Computed values

Formula, Case, Functional, Result
"intermediate in the aqueous cleavage of the Zn-O bond of Zn(OH)(H2O)2-OGa(OH)2(H2O) (a cluster model of an oxide of In, Ga, Zn or Sn, such as IGZO or ITO) by HCl", "3 further explicit waters, etchant at 1 mol/L, its parts already together, a path on which the metal first binds the new group; at this point: with the bond whole and a new group other than water on the metal", B3LYP-D4/C-PCM, Zn–O distance to the leaving group 1.989 Å; new Zn–Cl bond length 2.233 Å; bond angle between the newly attached and departing groups 119 °
"second transition state in the aqueous cleavage of the Zn-O bond of Zn(OH)(H2O)2-OSn(OH)3 (a cluster model of an oxide of In, Ga, Zn or Sn, such as IGZO or ITO) by F⁻", "3 further explicit waters, etchant at 1 mol/L, a path on which the metal first binds the new group; at this point: Zn-O breaks", B3LYP-D4/C-PCM, Zn–O distance to the leaving group 2.615 Å; imaginary-mode frequency νi (magnitude) 97 cm⁻¹